{"compound": "baddeleyite (ZrO2)", "system": "substitutional C on the O site, charge -1, spin 1/2, on the O site with 4 Zr at a mean 2.21 Å, about C1 symmetry, nucleus: Zr with 6 O at 2.05 to 2.31 Å and 1 C at 2.28 Å, 2.28 Å from the atom with the most spin", "method": "HSE", "remark": "this charge is never the stable one; the isotropic part is numerically unsure by about 3 MHz; the isotropic part lacks core polarization", "principal ⁹¹Zr hyperfine value (smallest in size) [MHz]": -66.4, "principal ⁹¹Zr hyperfine value (middle in size) [MHz]": -69.3, "principal ⁹¹Zr hyperfine value (largest in size) [MHz]": -124}
{"compound": "ordered Hf0.5Zr0.5O2", "space_group": "Pc", "system": "substitutional Cu on the Hf site, polar orthorhombic phase, Hf and Zr in alternate (001) planes, charge +1, spin 2, about C1 symmetry, nucleus: Zr with 7 O at 2.04 to 2.30 Å, 3.62 Å from the atom with the most spin", "method": "HSE", "remark": "hardly checked against measurements for such a metal; this charge is never the stable one; a lower, rearranged state exists; the isotropic part is numerically unsure by about 3 MHz; the isotropic part lacks core polarization", "principal ⁹¹Zr hyperfine value (smallest in size) [MHz]": -2.20, "principal ⁹¹Zr hyperfine value (middle in size) [MHz]": -2.44, "principal ⁹¹Zr hyperfine value (largest in size) [MHz]": -4.56}